At the r2SCAN level, Sc9Sn3N2 (space group P-3m1, no. 164) shows a D(E_F) with spin-orbit interaction of 0.63 per eV per atom.

According to r2SCAN+rVV10, C10H15ClN4OSZn (space group P-1) has an electron DOS effective mass of 11 m₀, a conduction band effective density of states N_c at 300 K of 9.5e+20 cm⁻³, an E_CB2 − E_CB1 of 0.19 eV, a valence-band hole effective mass of 6.9 m₀, a hole density-of-states effective mass of 5.8 m₀ and a N_V (300 K) of 3.5e+20 cm⁻³.

According to r2SCAN, La3Mg2Ge4 (space group C2/m, no. 12) has a modulus of rigidity of 40.4 GPa, an E-modulus of 100 GPa, a Poisson's coefficient ν of 0.24, a density of 5.68 g/cc, a B of 62.8 GPa and an elastic anisotropy (universal index) of 0.52.

According to r2SCAN, Zr4GeP2 (space group Cmcm, no. 63) has a mean atoms-in-molecules (AIM) basin volume for Zr of 16.1 Å³, a mean atoms-in-molecules (AIM) basin volume for Ge of 28.1 Å³ and a mean atoms-in-molecules (AIM) basin volume for P of 23.4 Å³.

At the r2SCAN level, Y3Mg2Ir3Zn (space group Amm2, no. 38) shows a CIELAB lightness of 80, a CIELAB red-green coordinate a* of 2, a b* coordinate in CIELAB colour space of 0.00 and a CIELAB chroma C* of 2.

According to r2SCAN, Pb2ZrTiO6 (space group Pm) has a theoretical smallest direct band-gap energy E_g,dir of 2.76 eV and a theoretical E_g^SOC of 2.66 eV.

According to r2SCAN+U, Zn3Cr4PaO12 (space group Im-3) has a volume per atom of 10.0 Å³/atom.

According to r2SCAN, TiPt12Zn3 (space group P4/mmm, no. 123) has a mean atoms-in-molecules (AIM) basin volume for Ti of 8.6 Å³, a mean atoms-in-molecules (AIM) basin volume for Pt of 16.6 Å³ and a mean atoms-in-molecules (AIM) basin volume for Zn of 9.8 Å³.

According to r2SCAN+U, NiPtF6 (space group R-3) has a 11 component of the elastic stiffness tensor in Voigt notation of 79.2 GPa, a 12 component of the elastic stiffness tensor in Voigt notation of 14.0 GPa, a 13 component of the elastic stiffness tensor in Voigt notation of 44.0 GPa, a 33 component of the elastic stiffness tensor in Voigt notation of 102 GPa, a 44 component of the elastic stiffness tensor in Voigt notation of 51.6 GPa and a 14 component of the elastic stiffness tensor in Voigt notation of -22.4 GPa.

According to r2SCAN, Ba2ScIrO6 (space group Fm-3m, no. 225) has a theoretical E_g^SOC of 0.00 eV.

According to r2SCAN+rVV10, AgCuAl2Te4 (space group I-42m, no. 121) has a mean atoms-in-molecules (AIM) basin volume for Ag of 24.3 Å³, a mean atoms-in-molecules (AIM) basin volume for Cu of 16.9 Å³, a mean atoms-in-molecules (AIM) basin volume for Al of 8.9 Å³ and a mean atoms-in-molecules (AIM) basin volume for Te of 42.3 Å³.

At the r2SCAN level, AcAg5S4 (space group P-1, no. 2) shows an average Bader charge of Ag of 0.35 e, an average Bader charge of Ac of 2.09 e and an average Bader charge of S of -0.97 e.

At the r2SCAN level, Cu3AuAl2 (space group C2/m, no. 12) shows an Im ε_inter at ħω = 0.5 eV of 85, an Im ε_inter at ħω = 0.75 eV of 67, an Im ε_inter at ħω = 1 eV of 35, an Im ε_inter at ħω = 1.25 eV of 23, an Im ε_inter at ħω = 1.5 eV of 21 and an Im ε_inter at ħω = 2 eV of 18.

According to r2SCAN+rVV10, La6AuTe2 (space group P-62m, no. 189) has a number of electrons in occupied 5d states per La atom of 2.3, a mean energy of the filled lanthanum 5d states measured from the Fermi level of -1.65 eV, a number of electrons in occupied 4f states per La atom of 0.1, a mean energy of the filled lanthanum 4f states measured from the Fermi level of -1.41 eV, a number of electrons in occupied 5d states per Au atom of 9.4 and a mean energy of the filled gold 5d states measured from the Fermi level of -5.13 eV.

According to r2SCAN, CrNb4C2S4 (space group P2/m, no. 10) has an average Bader charge of Cr of 1.30 e, an average Bader charge of Nb of 1.68 e, an average Bader charge of C of -1.89 e and an average Bader charge of S of -1.06 e.

According to r2SCAN, Rb2CaTa2O7 (space group I4/mmm, no. 139) has a mean atoms-in-molecules (AIM) basin volume for Rb of 24.2 Å³, a mean atoms-in-molecules (AIM) basin volume for Ca of 12.4 Å³, a mean atoms-in-molecules (AIM) basin volume for Ta of 8.9 Å³ and a mean atoms-in-molecules (AIM) basin volume for O of 14.2 Å³.

At the r2SCAN level, double perovskite K2LiInF6 shows a mean atoms-in-molecules (AIM) basin volume for K of 18.2 Å³, a mean atoms-in-molecules (AIM) basin volume for Li of 3.0 Å³, a mean atoms-in-molecules (AIM) basin volume for In of 10.7 Å³ and a mean atoms-in-molecules (AIM) basin volume for F of 14.7 Å³.

According to r2SCAN, SrLaGa3 (space group Cmcm) has a 11 component of the elastic stiffness tensor in Voigt notation of 85.9 GPa, a 12 component of the elastic stiffness tensor in Voigt notation of 26.3 GPa, a 13 component of the elastic stiffness tensor in Voigt notation of 25.0 GPa, a 22 component of the elastic stiffness tensor in Voigt notation of 73.6 GPa, a 23 component of the elastic stiffness tensor in Voigt notation of 25.2 GPa and a 33 component of the elastic stiffness tensor in Voigt notation of 123 GPa.

According to r2SCAN, Ca2Pt2Au (space group Immm) has an average Bader charge of Ca of 1.41 e, an average Bader charge of Pt of -1.08 e and an average Bader charge of Au of -0.68 e.

According to r2SCAN, GdOF (space group P4/nmm) has a number of electrons in occupied 5d states per Gd atom of 1.1, a VBM-referenced center of mass of the occupied Gd 5d partial DOS of -2.65 eV, a number of electrons in occupied 4f states per Gd atom of 7.1, a VBM-referenced center of mass of the occupied Gd 4f partial DOS of -2.11 eV, a number of electrons in occupied 2p states per O atom of 4.8 and a VBM-referenced center of mass of the occupied O 2p partial DOS of -1.44 eV.

According to r2SCAN, La6Pt4Bi (space group Cmcm, no. 63) has a number of electrons in occupied 6s states per Bi atom of 1.6, a mean energy of the filled bismuth 6s states measured from the Fermi level of -10.76 eV, a number of electrons in occupied 6p states per Bi atom of 3.7 and a mean energy of the filled bismuth 6p states measured from the Fermi level of -2.22 eV.

At the r2SCAN level, Ir2GeSi (space group P21/c) shows an average Bader charge of Ir of -1.01 e, an average Bader charge of Ge of 0.58 e and an average Bader charge of Si of 1.44 e.

At the r2SCAN level, ordered TiFeIrGa0.5Al0.5 (space group P-4m2, no. 115) shows a theoretical lowest direct bandgap including spin-orbit interaction of 0.41 eV.

According to r2SCAN, SrMg6Cu2 (space group P4/mmm, no. 123) has a volume per atom of 22.3 Å³/atom.

At the r2SCAN level, Ca3MgZn3 (space group C2/m, no. 12) shows a resistivity × MFP, worst axis of 21.2 ×10⁻¹⁶ Ω m².

At the HSE06 level, FePt8Cu2 (space group C2/m, no. 12) shows a theoretical band gap of 0.00 eV.

At the r2SCAN+rVV10 level, CsAuPuTe3 (space group P2_1/m, no. 11) shows an energy above the convex hull of 0.0 meV atom⁻¹, a cohesive energy (E_coh) of 3.66 eV per atom and a density of 7.56 g/cc.

At the r2SCAN+rVV10 level, Fr2KAt3 (space group P-3m1, no. 164) shows an effective mass of electrons in the (001) plane of 0.28 m₀ and a conduction-band effective mass along c of 0.27 m₀.

According to r2SCAN+rVV10 shifted to the HSE06 gap, C18H5F5 (space group P-1) has a refractive index at 589 nm for light polarized at 27° to a of 1.54, a refractive index (589 nm, 37° from c) of 1.81 and a n (λ = 589 nm, E at 37° to b) of 3.69.

According to r2SCAN+rVV10, CaAg2SnS4 (space group I-42m, no. 121) has a formation energy from the elements of -0.79 eV per atom.

According to r2SCAN+U+rVV10 shifted to the HSE06 gap, CdMnH2F8 (space group C2/m, no. 12) has a long-wavelength limit of the optical refractive index n_∞ of 1.55, a high-frequency dielectric constant ε_∞ of 2.42, a real part of the complex refractive index at 589 nm of 1.57, a long-wavelength birefringence of 0.100, an optical birefringence at 589 nm of 0.105 and an Abbe number (ν_d) of 42.

At the r2SCAN+U+rVV10 level, Rb2WBr2F4 (space group I4/mmm, no. 139) shows an effective mass of electrons in the (001) plane of 20 m₀.